Simulation summary

reaction Al(iPr-amd)I2* → AlI2* + iPr-amd* on Al/Cu-terminated θ-CuAl2(101), iPr-amd: N,N'-diisopropylacetamidinate by rev-vdW-DF2 (remark: this method missed its lab check) => forward activation barrier from the adsorbed reactant 0.34 eV, ETS − E(gas-phase reactant) -1.01 eV
the reaction Ir(C2H4)2(Cp)* → Ir(C2H4)(Cp)* + C2H4* on Ir(211) precovered with 7.7 O per nm², 1.82 nm² cell by r2SCAN+rVV10//rev-vdW-DF2 (remark: the same calculation in rev-vdW-DF2 missed its lab check on clean surfaces' barriers) => forward activation barrier from the adsorbed reactant 0.87 eV, ETS − E(gas-phase reactant) -1.45 eV
dissociation of adsorbed MoF5 into adsorbed MoF4 and F on Mo/Si-terminated tetragonal MoSi2(110) by rev-vdW-DF2 (remark: this method missed its lab check; it probably has a faster way to split) => forward activation barrier from the adsorbed reactant 0.46 eV, ETS − E(gas-phase reactant) -3.04 eV
reaction Ru(EtCp)(dmpd)* → Ru(EtCp)* + dmpd* on Ru(10-15) precovered with 1.2 (EtCp) per nm², 1.69 nm² cell, dmpd: 2,4-dimethylpentadienyl by r2SCAN+rVV10//rev-vdW-DF2 (remark: the same calculation in rev-vdW-DF2 missed its lab check on clean surfaces' barriers) => forward activation barrier from the adsorbed reactant 0.10 eV, ETS − E(gas-phase reactant) -4.16 eV
MoO2(acac)2* → MoO(acac)2* + O* step on the (110) facet of Mo with a preadsorbed Si layer of 11.4 per nm², 1.75 nm² cell, acac: acetylacetonate by rev-vdW-DF2 (remark: this method missed its lab check on clean surfaces' barriers; the surface itself rearranges; only an estimate, as no saddle converged) => forward activation barrier from the adsorbed reactant 1.29 eV, ETS − E(gas-phase reactant) -1.85 eV
SiCl3–H bond-breaking step SiHCl3* → SiCl3* + H* on Si-terminated CoSi2(111) with 0.7 iPr-dad nm⁻² preadsorbed, 1.49 nm² cell, iPr-dad: 1,4-diisopropyl-1,4-diazabutadiene by rev-vdW-DF2 (remark: this method missed its lab check on clean surfaces' barriers; DFT didn't follow the whole path) => forward activation barrier from the adsorbed reactant 0.50 eV, ETS − E(gas-phase reactant) -0.01 eV
loss of F from Al(CH3CH(CH2)CH3)3F* to form Al(CH3CH(CH2)CH3)3* + F* on the RuAl(110) facet with a mixed aluminum–ruthenium top layer by rev-vdW-DF2 (remark: this method missed its lab check) => forward activation barrier from the adsorbed reactant 0.50 eV
reaction Al(N(CH3)2)2(CH3)* → Al(N(CH3)2)(CH3)* + N(CH3)2* on Al-terminated Al3Ti(110) precovered with 8.6 C per nm², lateral cell area: 1.4 nm² by rev-vdW-DF2 (remark: this method missed its lab check on clean surfaces' barriers; the surface itself rearranges; the layer rearranges into a lower form than its reference; the layer has a lower arrangement that the search missed; counts from the reactant's rearranged layer; may include a further rebuilding of the surface) => forward activation barrier from the adsorbed reactant 0.47 eV, reverse barrier height, Eb,rev, from products at infinite separation on the surface 0.69 eV
Rh–ring bond cleavage in Rh(cyclo[CCHCHCHCH])(CH2CHCHCH2)* on Rh(100) to give adsorbed Rh(CH2CHCHCH2) and adsorbed cyclo[CCHCHCHCH] by optB88-vdW//rev-vdW-DF2 (remark: the same calculation in rev-vdW-DF2 missed its lab check; an adsorbate's ring lies on the surface, and has nearly left its metal) => forward activation barrier from the adsorbed reactant 0.83 eV
reaction AlH(EtCp)* → Al(EtCp)* + H* on Al-terminated NiAl(100) by rev-vdW-DF2 (remark: this method missed its lab check; an adsorbate's ring lies on the surface, and has nearly left its metal) => forward activation barrier from the adsorbed reactant 0.64 eV
reaction Ta(CH3C(CH2)(CH3)N)(N(CH3)2)3* → Ta(N(CH3)2)3* + CH3C(CH2)(CH3)N* on N-terminated ε-TaN(10-11) by RPBE//rev-vdW-DF2 => forward activation barrier from the adsorbed reactant 1.85 eV
the reaction SiH2I2* → SiH2I* + I* on Ni/Si-terminated NiSi(111) precovered with 7.8 Ni per nm², 1.16 nm² cell by RPBE//rev-vdW-DF2 (remark: the surface itself rearranges; an adsorbate has partly split; an adsorbed state may be short-lived; it may split as it lands; the path may rise further; only an estimate, as no saddle converged; further bonds break past the saddle) => forward activation barrier from the adsorbed reactant 0.02 eV